## Sc2InSbO6 in R3
TASK results
hole mass (harmonic mean over directions): 3.255 m_e